Calculated properties

Al3InP3As [C2, #5], point defect V_{In}⁰, 48-atom cell, from the pure elements | DFT (r2SCAN) | formation energy 3.52 eV
Mg3Rh2PdIn3 [P-62m], neutral In vacancy, 27-atom cell, from the pure elements | hybrid DFT (HSE06) (remark: doubtful: it includes the strain energy of another functional's geometry) | formation energy 1.87 eV
GaIr2Ta [P4/mmm, #123], point defect H_{i}⁰, 32-atom cell, from the pure elements | DFT (r2SCAN) | formation energy 0.20 eV
RhFe5 [P-3m1, #164], point defect V_{Fe}⁰ (site 3 of 3), 36-atom cell, Fe-rich | DFT (r2SCAN) (remark: doubtful: it includes the strain energy of another functional's geometry) | formation energy 1.89 eV